Crystal  Space group  System  experiment  Method  Remark  Result
Ti5CrSn2O  Cm  -  -  GGA-PBEsol  -  electronic DOS in a window of about ±0.2 eV centered on the Fermi energy 0.852 states/eV per atom
C8H12P4  P-1  -  -  B1WC  -  computed minimum direct band gap 3.111 eV
lonsdaleite (carbon)  P63/mmc  -  C (diamond, Fd-3m): bulk modulus = 433 GPa  GGA-PBEsol  -  bulk modulus 451 GPa
Li2AgP  Cmcm  -  -  PET-OMAD-S (machine-learned potential)  -  formation enthalpy -0.45 eV/atom
Ni5LiP  P4/mmm  +1.5% uniaxial strain along [110]  -  r²SCAN  -  average transverse strain -0.466 %
HgCd5Se3Te3  Pm  -  -  HSE06  -  average distance from the Hg site to its 4 nearest neighbors 2.752 Å
Sr3MoO6  C2/m  5 GPa  -  r²SCAN  -  median photon energy hν for optical transitions 7.909 eV
Co2WSi2  I4/mmm  -  -  HSE06  without LO-TO splitting  highest optical phonon frequency at Γ 589 cm^-1
vanadium(IV) carbide  P63/mmc  NiAs-type starting geometry  -  vdW-DF  -  electronic DOS in a window of about ±0.2 eV centered on the Fermi energy 0.791 states/eV per atom; mean Fermi velocity ⟨vF⟩ 2.534 10⁵ m/s
PdCr2Te4  C2/m  -  -  GGA-PBEsol  not the ground state  magnetic moment 0.79 μ_B/atom
TiMoNiRu5  Pmm2  -  -  TPSS  -  reflectance at 589 nm 70.31 %; real part of the complex refractive index at 589 nm 3.761; 589 nm extinction coefficient 5.293; real part of the complex refractive index at 193 nm 0.781; 193 nm extinction coefficient 2.578
Fe2Ir  C2/m  -  -  v2-sregTM  -  electronic DOS in a window of about ±0.2 eV centered on the Fermi energy 1.015 states/eV per atom; spin polarisation near the Fermi level 1.09 %; highest spin magnetic moment among all atomic sites 2.454 μB